{"compound": "Hf3Co4Ni2Si6", "space_group": "F222", "method": "SevenNet-0 (machine-learned potential)", "lowest optical phonon frequency at Γ (imaginary shown as negative) [cm⁻¹]": 41.70}
{"compound": "trigonal Cd2ZnS3", "space_group": "#156", "method": "PBE", "lowest optical phonon frequency at Γ (imaginary shown as negative) [cm⁻¹]": 38.23}
{"compound": "BaFe2SnO6", "space_group": "R3", "method": "rigid-ion Morse (force field)", "lowest optical phonon frequency at Γ (imaginary shown as negative) [cm⁻¹]": 115.5}
{"compound": "InGaN2", "space_group": "P3m1", "system": "-1% biaxial strain in the (0001) plane", "method": "PET-OMat-S (machine-learned potential)", "lowest optical phonon frequency at Γ (imaginary shown as negative) [cm⁻¹]": 106.8}
{"compound": "tetragonal BaCr2SnO6", "space_group": "#123", "method": "PET-OMat-S (machine-learned potential)", "lowest optical phonon frequency at Γ (imaginary shown as negative) [cm⁻¹]": -157.1}
{"compound": "monoclinic Pt3PdGe2Si2", "space_group": "#6", "method": "PET-OMAD-S (machine-learned potential)", "lowest optical phonon frequency at Γ (imaginary shown as negative) [cm⁻¹]": 46.96}
{"compound": "monoclinic ordered AlP0.25As0.75", "space_group": "#8", "method": "PET-MAD-S 1.6 (machine-learned potential)", "lowest optical phonon frequency at Γ (imaginary shown as negative) [cm⁻¹]": 78.51}
{"compound": "rhombohedral YNbCS", "space_group": "#160", "method": "PET-OMat-S (machine-learned potential)", "lowest optical phonon frequency at Γ (imaginary shown as negative) [cm⁻¹]": 153.9}
{"compound": "tetragonal ordered AlP0.4As0.6", "space_group": "#119", "system": "uniaxial strain ∥ [100]: +1%", "method": "PBEsol", "lowest optical phonon frequency at Γ (imaginary shown as negative) [cm⁻¹]": 74.77, "mean clamped-ion dielectric constant": 9.058, "long-wavelength refractive index n∞ averaged over polarisation directions": 3.010}
{"compound": "double perovskite Cs2CuBiCl6", "space_group": "#225", "system": "under 8 GPa", "method": "PBE+D3", "lowest optical phonon frequency at Γ (imaginary shown as negative) [cm⁻¹]": 39.60}
{"compound": "orthorhombic ordered HfTa0.5Nb0.5N2", "space_group": "#25", "method": "SevenNet-0 (machine-learned potential)", "lowest optical phonon frequency at Γ (imaginary shown as negative) [cm⁻¹]": -29.76}
{"compound": "orthorhombic GaSBr", "space_group": "#59", "method": "revPBE+D3", "lowest optical phonon frequency at Γ (imaginary shown as negative) [cm⁻¹]": -46.92}